* rutile TiO2, (001) film at -3% biaxial strain, space group P42/mnm: DD-PBE0 on r2SCAN+rVV10 geometries (remark: not checked against measurements) calculated bandgap energy 3.05 eV
* polar o-HfO₂ with 3.12% of the cations replaced by Ca and 1.56% of the O sites left vacant as compensation, at zero stress, one Hf₃₁CaO₆₃ SQS realization, spatially uniform switching, roles of polar and spacer layers exchanged: HSE06 on r2SCAN+rVV10 geometries (remark: another path to the same state is lower) calculated bandgap energy (at the transition state) 5.33 eV
* the 180° domain wall on (10-10) in wurtzite ZnO, the zigzag inversion boundary IDB*, at -4% biaxial strain across the polar axis: HSE06 on r2SCAN+rVV10 geometries (remark: not checked against measurements; small changes of the gap are unreliable) calculated bandgap energy (of a single domain, on the supercell's k-mesh) 2.48 eV, calculated bandgap energy (with the walls, on the supercell's k-mesh) 2.48 eV, valence-band edge shift with respect to the single domain 0.06 eV, ΔE_CBM (vs. single domain) 0.06 eV
* polar orthorhombic (Pca21) ZrO₂ with Sc on 9.38% of the cation sites and V on 9.38% of the cation sites, cell and ions relaxed to zero stress, single Zr₂₆Sc₃V₃O₆₄ SQS cell: DFT-HSE06 (remark: not checked against measurements) calculated bandgap energy (counting any defect levels) 3.47 eV
* Lu-doped zinc-blende Al₀.₆₇Sc₀.₃₃N (4.17% of cations replaced), cell and ions relaxed to zero stress, single Al₃₀Sc₁₆Lu₂N₄₈ SQS cell: DFT (LDA) (remark: the same calculation in HSE06 missed its lab check) calculated bandgap energy (counting any defect levels) 2.67 eV
* germanium-doped ZrO₂, antipolar orthorhombic phase (Pbca), dopant concentration 6.25% of cation sites, coherent with the (111) plane of the polar phase at -3% biaxial strain, in its own most stable orientation, one SQS supercell (Zr₃₀Ge₂O₆₄): DFT (LDA) (remark: not checked against measurements) calculated bandgap energy (counting any defect levels) 3.42 eV
* bilayer of GaSe-type Ga2SSe (Se-Ga-Ga-S from the bottom) on H-MoTe2 in AbA CbbC stacking, stacking listed bottom to top, anions in uppercase, layers strained to a common in-plane lattice constant: optB86b-vdW (remark: not checked against measurements) calculated bandgap energy 0.97 eV
* polar orthorhombic (Pca21) Hf0.5Zr0.5O2 with Er on 6.25% of the cation sites and compensating vacancies on 1.56% of the O sites, (111) film at 0% biaxial strain, one quasi-random Hf15Zr15Er2O63 cell: HSE06 on r2SCAN+rVV10 geometries (remark: not checked against measurements; 4f levels left out) calculated bandgap energy (counting any defect levels) 4.90 eV
* SrTiO₃ (perovskite, 4 f.u.) with Na-for-Sr substitution (×2) and O vacancy (×1), most stable ordering identified (Cm), optimized at zero stress: r2SCAN+rVV10 (remark: not checked against measurements) calculated bandgap energy 2.92 eV
* wurtzite GaN with Gd on 33.3% of the cation sites, (0001) film at +2% biaxial strain, one quasi-random Ga32Gd16N48 cell: HSE06 on r2SCAN+rVV10 geometries (remark: this method missed its lab check; 4f levels left out) calculated bandgap energy (counting any defect levels) 2.74 eV
* Sr₂TiO₄:Ca (Ruddlesden-Popper structure, 4 Ca in place of Sr per 4 f.u.), most stable ordering identified (P4̄21m), optimized at zero stress: DD-PBE0 on r2SCAN+rVV10 geometries (remark: not checked against measurements) calculated bandgap energy 3.88 eV
* wurtzite AlN with Gd on 33.3% of the cation sites, (0001) film at -3% biaxial strain, one quasi-random Al32Gd16N48 cell: r2SCAN+rVV10 (remark: the same calculation in HSE06 missed its lab check; 4f levels left out) calculated bandgap energy (counting any defect levels) 3.08 eV
* the 180° domain wall on (21-30) in wurtzite InN, an IDB* with a kink every 2½ cells, whose step moves those kinks, at -4% biaxial strain across the polar axis: HSE06 on r2SCAN+rVV10 geometries (remark: not checked against measurements; small changes of the gap are unreliable) calculated bandgap energy (of a single domain, on the supercell's k-mesh) 0.66 eV, calculated bandgap energy (with the walls, on the supercell's k-mesh) 0.73 eV, valence-band edge shift with respect to the single domain 0.00 eV, ΔE_CBM (vs. single domain) 0.07 eV
* tetragonal (P42/nmc) phase of ZrO₂ doped with Al on 6.25% of cation sites, with 1.56% of the O sites vacant for charge compensation, coherent with the (111) plane of the polar phase at +2% biaxial strain, in its own most stable orientation, one SQS supercell (Zr₃₀Al₂O₆₃): HSE06 on r2SCAN+rVV10 geometries (remark: not checked against measurements; the tetragonal cell is distorted, and is tetragonal only on average) calculated bandgap energy (counting any defect levels) 5.42 eV
* layered hexagonal (held flat) AlN with Mg on 25% of the cation sites and Ta on 12.5% of the cation sites, clamped to the wurtzite phase's (0001) plane at +3% biaxial strain, one quasi-random Al30Mg12Ta6N48 cell: HSE06 on r2SCAN+rVV10 geometries (remark: this method missed its lab check) calculated bandgap energy (counting any defect levels) 1.72 eV
* layered hexagonal (held flat) AlN with In on 8.33% of the cation sites, clamped to the wurtzite phase's (0001) plane at +3% biaxial strain, one quasi-random Al44In4N48 cell: HSE06 on r2SCAN+rVV10 geometries (remark: this method missed its lab check) calculated bandgap energy (counting any defect levels) 4.10 eV
* w-AlN:Sc with Sc at 50% of cation sites, biaxially strained (+2%) (0001) film, single Al₂₄Sc₂₄N₄₈ SQS, coherent polarization reversal through the layered hexagonal phase: HSE06 on r2SCAN+rVV10 geometries calculated bandgap energy (at the transition state) 2.12 eV
* P21/c HfO₂ with 6.25% of the cations replaced by La and 6.25% by Nb, cell and ions relaxed to zero stress, single Hf₂₈La₂Nb₂O₆₄ SQS cell: HSE06 on r2SCAN+rVV10 geometries (remark: not checked against measurements) calculated bandgap energy (counting any defect levels) 4.52 eV
* P21/c ZrO₂ with 6.25% of the cations replaced by Ba and 6.25% by Mo, cell and ions relaxed to zero stress, single Zr₂₈Ba₂Mo₂O₆₄ SQS cell: DFT-HSE06 (remark: not checked against measurements; the monoclinic phase is strongly distorted) calculated bandgap energy (counting any defect levels) 3.61 eV
* KTaO₃ (perovskite), (001) layer biaxially strained by -3%, P4mm space group: DD-PBE0 on r2SCAN+rVV10 geometries (remark: not checked against measurements; functionals give different space groups) calculated bandgap energy 4.17 eV
* ZrO₂:Lu (6.25 cat%) in the monoclinic P21/c phase with compensating V_O on 1.56% of sites, coherent with the (001) plane of the polar phase at +2% biaxial strain, in its own most stable orientation, one SQS supercell (Zr₃₀Lu₂O₆₃): DFT-PBEsol (remark: not checked against measurements) calculated bandgap energy (counting any defect levels) 3.49 eV
* w-Al₀.₇₅Sc₀.₂₅N:Y with Y at 8.33% of cation sites, film orientation (0001), 0% biaxial strain, Al₃₂Sc₁₂Y₄N₄₈ simulation cell, one quasi-random structure: DFT-r2SCAN (remark: the same calculation in HSE06 missed its lab check) calculated bandgap energy (counting any defect levels) 3.66 eV
* polar o-ZrO₂ with 6.25% of the cations replaced by Fe and 1.56% of the O sites left vacant as compensation, zero stress, single Zr₃₀Fe₂O₆₃ SQS, lowest-energy unconstrained switching path found, 32 f.u. reversed: HSE06 on r2SCAN+rVV10 geometries calculated bandgap energy (at the transition state) 3.89 eV
* w-Al₀.₆₇Sc₀.₃₃N:(Ca,O) with Ca substituting 2.08% of cations and O substituting 2.08% of anions, cell and ions relaxed to zero stress, single Al₃₁Sc₁₆CaN₄₇O SQS cell: HSE06 on r2SCAN+rVV10 geometries (remark: this method missed its lab check) calculated bandgap energy (counting any defect levels) 4.63 eV
* P42/nmc tetragonal HfO₂ containing 3.12% lutetium and 3.12% tantalum on the metal sites, cell and ions relaxed to zero stress, single Hf₃₀LuTaO₆₄ SQS cell: HSE06 on r2SCAN+rVV10 geometries (remark: not checked against measurements) calculated bandgap energy (counting any defect levels) 5.64 eV
* the head-to-tail 90° domain wall on (101) in polar orthorhombic (Pca21) ZrO2, a twin that exchanges a and c, by the operation (c,b,a): r2SCAN+rVV10 (remark: not checked against measurements) calculated bandgap energy (of a single domain, on the supercell's k-mesh) 4.40 eV, calculated bandgap energy (with the walls, on the supercell's k-mesh) 4.28 eV, valence-band edge shift with respect to the single domain 0.02 eV, ΔE_CBM (vs. single domain) -0.10 eV, size of the potential step across the wall 0.17 eV
* monoclinic (P21/c) ZrO2 with Gd on 6.25% of the cation sites, Ga on 6.25% of the cation sites and compensating vacancies on 3.12% of the O sites, stress-free, one quasi-random Zr28Gd2Ga2O62 cell: DFT-PBEsol (remark: not checked against measurements; 4f levels left out) calculated bandgap energy (counting any defect levels) 3.72 eV
* rs-MgO, (001) film at 0% biaxial strain, space group Fm-3m: DD-PBE0 on r2SCAN+rVV10 geometries (remark: not checked against measurements) calculated bandgap energy 8.11 eV
* polar orthorhombic (Pca21) ZrO₂ with Ga on 3.12% of the cation sites and Nb on 3.12% of the cation sites, cell and ions relaxed to zero stress, single Zr₃₀GaNbO₆₄ SQS cell: DFT (LDA) (remark: not checked against measurements) calculated bandgap energy (counting any defect levels) 3.13 eV
* polar o-ZrO₂ with 3.12% of the cations replaced by Mg and 1.56% of the O sites left vacant as compensation, Zr₃₁MgO₆₃ SQS (one configuration), (001) film strained biaxially by -3%, collective polarization reversal with role reversal of polar and spacer layers: HSE06 on r2SCAN+rVV10 geometries calculated bandgap energy (at the transition state) 5.28 eV
* antipolar orthorhombic (Pbca) ZrO2 with Gd on 3.12% of the cation sites, Sc on 3.12% of the cation sites and compensating vacancies on 1.56% of the O sites, stress-free, one quasi-random Zr30GdScO63 cell: DFT-PBEsol (remark: not checked against measurements; 4f levels left out) calculated bandgap energy (counting any defect levels) 3.40 eV
* tetragonal (P42/nmc) ZrO₂ doped with 6.25 at.% Te (cation basis), cell and ions relaxed to zero stress, single Zr₃₀Te₂O₆₄ SQS cell: DFT-PBEsol (remark: not checked against measurements) calculated bandgap energy (counting any defect levels) 3.23 eV